{"compound": "gaseous Rh(MeCp)(CO)", "system": "name: carbonyl(methylcyclopentadienyl)rhodium", "method": "G0W0@ωB97X-D3(BJ)//ωB97X-D3(BJ)", "remark": "not checked against measurements; a ground state's spin is unsure", "BE of occupied level 7 (levels counted from the highest, degeneracies grouped) [eV]": 12.8, "BE of occupied level 8 (levels counted from the highest, degeneracies grouped) [eV]": 13.1, "BE of occupied level 9 (levels counted from the highest, degeneracies grouped) [eV]": 13.6, "BE of occupied level 10 (levels counted from the highest, degeneracies grouped) [eV]": 14.2, "BE of occupied level 11 (levels counted from the highest, degeneracies grouped) [eV]": 14.6, "BE of occupied level 12 (levels counted from the highest, degeneracies grouped) [eV]": 14.8}
{"compound": "gaseous SiCl3(OSiMe3)", "system": "name: trichloro(trimethylsiloxy)silane", "method": "G0W0@ωB97X-D3(BJ)//ωB97X-D3(BJ)", "BE of occupied level 7 (levels counted from the highest, degeneracies grouped) [eV]": 14.3, "BE of occupied level 8 (levels counted from the highest, degeneracies grouped) [eV]": 14.7, "BE of occupied level 9 (levels counted from the highest, degeneracies grouped) [eV]": 15.1, "BE of occupied level 10 (levels counted from the highest, degeneracies grouped) [eV]": 15.3, "BE of occupied level 11 (levels counted from the highest, degeneracies grouped) [eV]": 16.7, "BE of occupied level 12 (levels counted from the highest, degeneracies grouped) [eV]": 18.9}
{"compound": "gaseous Zr(OMe)4", "system": "name: tetramethoxozirconium", "method": "G0W0@ωB97X-D3(BJ)//ωB97X-D3(BJ)", "remark": "not checked against measurements", "BE of occupied level 7 (levels counted from the highest, degeneracies grouped) [eV]": 15.3, "BE of occupied level 8 (levels counted from the highest, degeneracies grouped) [eV]": 21.6, "BE of occupied level 9 (levels counted from the highest, degeneracies grouped) [eV]": 29.7, "BE of occupied level 10 (levels counted from the highest, degeneracies grouped) [eV]": 37.2}
{"compound": "gaseous GeCl3(OMe)", "system": "name: trichloro(methoxy)germane", "method": "G0W0@ωB97X-D3(BJ)//ωB97X-D3(BJ)", "BE of occupied level 7 (levels counted from the highest, degeneracies grouped) [eV]": 14.4, "BE of occupied level 8 (levels counted from the highest, degeneracies grouped) [eV]": 14.6, "BE of occupied level 9 (levels counted from the highest, degeneracies grouped) [eV]": 15.9, "BE of occupied level 10 (levels counted from the highest, degeneracies grouped) [eV]": 16.3, "BE of occupied level 11 (levels counted from the highest, degeneracies grouped) [eV]": 18.6}